- Ti in P63/mmc, free-standing 0.46 nm thick (0001) film, 2 atomic layers: PBEsol on rescaled r2SCAN geometries (remark: not checked against measurements) formation energy per atom relative to the parent bulk crystal at 0 K 0.941 eV atom⁻¹, excess energy normalized by the nominal surface area at 0 K 2.07 J m⁻²
- Al3Hf in I4/mmm, free-standing 0.94 nm thick (112) film, D022 structure, 4 atomic layers: RPBE on rescaled r2SCAN geometries (remark: not checked against measurements) formation energy per atom relative to the parent bulk crystal at 0 K 0.320 eV atom⁻¹, excess energy normalized by the nominal surface area at 0 K 1.38 J m⁻²
- Al3Ir intermetallic in #194, freestanding [2-1-10]-oriented nanowire, 1.6 nm in diameter,, 56 atoms per repeat, as Al42Ir14: PBEsol on rescaled r2SCAN geometries (remark: not checked against measurements; partly reconstructed from the ideal cut) formation energy per atom relative to the parent bulk crystal at 0 K 0.393 eV atom⁻¹, excess energy normalized by the nominal surface area at 0 K 1.65 J m⁻²
- titanium silicide TiSi2 in #63, free-standing (001) nanofilm (thickness 1.07 nm), 6 atomic layers: RPBE on rescaled r2SCAN geometries (remark: not checked against measurements) formation energy per atom relative to the parent bulk crystal at 0 K 0.239 eV atom⁻¹, excess energy normalized by the nominal surface area at 0 K 1.42 J m⁻²